crystal, case, theory, outward dipole moment of the cell at the TS relative to the unreacted surface [e Å], Hirshfeld atomic charge q(Ge) of the reacting atom at the TS [e], Hirshfeld atomic charge q(Si) of the reacting atom at the TS [e], Hirshfeld atomic charge q(Cl) of the reacting atom at the TS [e], Hirshfeld atomic charge q(H) of the reacting atom at the TS [e], "change in outward dipole moment per cell after the reaction step and removal of any gaseous product, relative to the surface before the step [e Å]"
(111)-oriented germanium in which every top surface atom carries one H atom, "etch step (*Ge)Si(OH)3 + HCl(g) → *GeH + SiCl(OH)3(g) (HCl breaking the last Si-Ge back bond), supercell cross-section 1.25 nm²", r2SCAN+rVV10, -0.37, 0.05, 0.47, -0.20, -0.02, -0.08